First-principles data

Formula & Space group & Functional & Formation energy [eV/atom] & measured \\
\hline
monoclinic Na$_4$AgCl$_6$ & Cc, #9 & r2SCAN+rVV10 & -1.67 & - \\
orthorhombic Zr$_3$NiO & Cmcm, #63 & r2SCAN & -1.40 & - \\
tetragonal GeSe$_2$ & P4$_2$/nmc, #137 & r2SCAN & -0.27 & GeSe2 (phase not stated): formation enthalpy -93.2 kJ/mol (298.15 K) \\
cubic Mn$_7$Al$_{17}$O$_{32}$ & P$\bar{4}$3m, #215 & r2SCAN & -2.93 & - \\
orthorhombic TlPbRu$_2$O$_7$ & Imma, #74 & r2SCAN & -1.13 & - \\
orthorhombic La$_3$NTe & Cmcm, #63 & r2SCAN+rVV10 & -1.31 & - \\
rhombohedral Co$_4$AlGe$_3$ & R3, #146 & r2SCAN & -0.16 & - \\
orthorhombic NbMoCo$_2$Si$_2$ & Pmn2$_1$, #31 & r2SCAN & -0.55 & - \\
Sr2CoWO6 & P21/c & r2SCAN+U & -2.63 & - \\
orthorhombic CsSc$_8$Te$_{10}$ & Pmm2, #25 & r2SCAN & -1.42 & - \\
rhombohedral YCu$_3$S$_3$ & R$\bar{3}$, #148 & r2SCAN & -1.01 & - \\
HgSn3Se7 & R-3 & r2SCAN+rVV10 & -0.39 & - \\
triclinic AgNb$_2$F$_{12}$ & P$\bar{1}$, #2 & r2SCAN+rVV10 & -2.96 & - \\
orthorhombic CoNi$_2$Si$_3$ & Cmmm, #65 & r2SCAN & -0.37 & - \\
Be8Ge7AsP16 & P-4 & r2SCANh & -0.30 & - \\
tetragonal CsKLi$_4$Se$_2$S & P4/nmm, #129 & HSE06 & -1.33 & - \\
In$_{3}$AgPdRh$_{4}$Mn$_{3}$ & P4/nmm & r2SCAN & -0.46 & - \\
K3Ta(O2)4 & I-42m & r2SCAN+rVV10 & -1.62 & - \\
tetragonal ScMg$_2$BTe & P4/mmm, #123 & r2SCAN+rVV10 & -0.41 & - \\
orthorhombic CuBS$_2$ & Pna2$_1$, #33 & r2SCAN+rVV10 & -0.46 & - \\
trigonal K$_2$Mo$_6$Se$_3$S$_3$ & P$\bar{3}$, #147 & PBEsol & -0.79 & - \\
triclinic LiSiSe$_2$ & P$\bar{1}$, #2 & r2SCAN & -0.85 & - \\
cubic Si$_3$P$_2$S$_3$ & Fm$\bar{3}$m, #225 & r2SCAN & -0.48 & - \\
tetragonal CsBaCa$_2$SiAs & P4/nmm, #129 & r2SCAN & -0.80 & - \\